First-principles data

A Ta-for-Pt substitution in Pt2B [P63/mmc, No. 194] (1/16 substitution) was studied in SOGGA11, where its density of states N(E) averaged over approximately E_F ± 0.4 eV equals 0.494 states/eV per atom.

Within PBEsol, Ag substituting for Si in Heusler MnCo2Si [Fm-3m] (1 in 8) is found to have a density of states N(E) averaged over approximately E_F ± 0.4 eV of 0.439 states/eV per atom, a spin polarization around the Fermi energy of 58.24 %, a total spin moment per cell of 37.01 Bohr magnetons and a largest atomic spin magnetic moment of 2.938 Bohr magnetons.

Within LDA, a neutral Sc vacancy (next to 2 Sb and 4 Te) in Sc5SbTe4 [I4/m, No. 87] (cell size N_atoms = 30) is found to have a density of states N(E) averaged over approximately E_F ± 0.4 eV of 0.641 states/eV per atom.

Hf substituting for Ca (7-fold site) in Ca5Ir3O12 [P-62m] (1 in 10) was studied in rev-vdW-DF2 (remark: doubtful: the average over energy may be far from the value at the Fermi level itself, and can even change the other way), where its density of states N(E) averaged over approximately E_F ± 0.4 eV equals 0.484 states/eV per atom.

Within HSE06, Cu2InBi2Se2O4 [I4/mmm] is found to have a density of states N(E) averaged over approximately E_F ± 0.4 eV of 0.167 states/eV per atom.

A neutral C vacancy in W2Cr2CN3 [P-6m2, No. 187] (cell size N_atoms = 32) was studied in HSEsol, where its density of states N(E) averaged over approximately E_F ± 0.4 eV equals 0.372 states/eV per atom.

Within MS-B86bl, a neutral P vacancy (next to 2 B) in GaB3N2P2 [Cm, No. 8] (cell size N_atoms = 32) is found to have a density of states N(E) averaged over approximately E_F ± 0.4 eV of 0.141 states/eV per atom.

Within r2SCAN, a Sc-for-Nb substitution (next to 4 Nb and 4 Ti) in TiNb3 [P4/mmm, No. 123] (8.33% Sc doping) is found to have a density of states N(E) averaged over approximately E_F ± 0.4 eV of 1.417 states/eV per atom.

Within r2SCAN, a Mo-for-W substitution in WMn4Ru [F-43m, No. 216] (1/4 substitution) (remark: doubtful: the average over energy may be far from the value at the Fermi level itself, and can even change the other way) is found to have a density of states N(E) averaged over approximately E_F ± 0.4 eV of 1.184 states/eV per atom.

Within MS0, DyOs2Si2 [I4/mmm, No. 139] is found to have a density of states N(E) averaged over approximately E_F ± 0.4 eV of 1.079 states/eV per atom, a spin polarization around the Fermi energy of -45.88 % and a largest atomic spin magnetic moment of 4.522 Bohr magnetons.

Ce substituting for Ta in AlB2-type TaB2 [P6/mmm] (12.5% Ce) was studied in r2SCAN, where its density of states N(E) averaged over approximately E_F ± 0.4 eV equals 0.352 states/eV per atom.

Within LDA, a W-for-Nb substitution in CrTa2NbC4 [R3m, No. 160] (1/4 substitution) is found to have a density of states N(E) averaged over approximately E_F ± 0.4 eV of 0.453 states/eV per atom, a spin polarization around the Fermi energy of 18.55 %, a total spin moment per cell of 6.685 Bohr magnetons and a largest atomic spin magnetic moment of 1.903 Bohr magnetons.